DFT results

| compound | case | functional | remark | result |
|---|---|---|---|---|
| a-In–Ga–Zn–O with cation ratio In:Ga:Zn = 3:2:1 | In atom (bonded to 6 O at 2.06 to 2.41 Å) (the higher in coupling of 2 such), pristine, quenched model 2 | r2SCAN | such values missed their lab check, which had only other elements; a learned potential made the glass | nuclear quadrupole interaction constant C_Q(¹¹⁵In) 268 MHz; electric field gradient asymmetry parameter 0.78 |
| amorphous InGaZnO4 | In atom (bonded to 6 O; 3.39 Å from the defect) at interstitial H (charge -1; as H on metal; nearest metals Ga at 1.7 Å, Zn at 1.8 Å, Ga at 2.9 Å, Zn at 2.9 Å and Ga at 3.2 Å) | LAK on r²SCAN geometries | such values missed their lab check, which had only other elements; a learned potential made the glass; usually not the lowest form at this charge | nuclear quadrupole interaction constant C_Q(¹¹⁵In) 147 MHz |